DFT results

[r²SCAN+rVV10] tetragonal W2B(001)/rhombohedral La4Ti3O12(10-14) interface (remark: this method failed a lab check: work of separation): work of separation = 1.60 J/m²
[r²SCAN+rVV10] tetragonal FePt(001)/monoclinic CoGe(001) interface: work of separation = 4.78 J/m², shortest distance across = 2.29 Å
[r²SCAN+rVV10] monoclinic LuNbO4(010)/hexagonal SrIn2P2(0001) interface: work of separation = 0.76 J/m², shortest distance across = 2.25 Å, interface dipole = -0.05 eV
[r²SCAN+rVV10] hexagonal MoC(10-11)/trigonal MgO2H2(0001) interface (remark: this method failed a lab check: work of separation): work of separation = 0.73 J/m²
[r²SCAN+rVV10] Os(0001) on PtCoO2(01−12) (delafossite structure): work of separation = 2.64 J/m², work of adhesion (at most twice the metal's surface energy) = 2.64 J/m², contact angle = 106 degrees, spacing = 1.98 Å
[r²SCAN+rVV10] rutile-type IrO2(100)/orthorhombic perovskite KNbO3(010) interface (remark: this method failed a lab check: work of separation): work of separation = 1.83 J/m²
[r²SCAN+rVV10] orthorhombic La3TaO7(110)/tetragonal Ag2BaGeS4(100) interface: work of separation = 0.92 J/m², shortest distance across = 2.35 Å, interface dipole = -1.57 eV
[r²SCAN+rVV10] rhombohedral Sr2NI(0001)/cubic GaP(111)B interface: work of separation = 0.17 J/m², shortest distance across = 2.98 Å, interface dipole = -1.09 eV
[r²SCAN+rVV10] Cu(111)–rock salt-structured LiF(110) interface (remark: this method failed a lab check: a work of adhesion's change between two substrates): work of separation = 0.60 J/m², work of adhesion (at most twice the metal's surface energy) = 0.60 J/m², contact angle = 133 degrees
[r²SCAN+rVV10] tetragonal Bi2OS2(001)/rhombohedral Ba3Nb2O8(01-12) interface: work of separation = 0.45 J/m², shortest distance across = 2.54 Å, interface dipole = 0.93 eV
[r²SCAN+rVV10] Sn(100)–FeSi-structured RhSi(001) interface: work of separation = 1.68 J/m², work of adhesion (at most twice the metal's surface energy) = 1.19 J/m², contact angle = 0 degrees, spacing = 2.11 Å
[r²SCAN+rVV10] face-centered cubic Pt(110)/α-Ge3N4(10-10) interface (remark: this method failed a lab check: work of separation): work of separation = 2.81 J/m²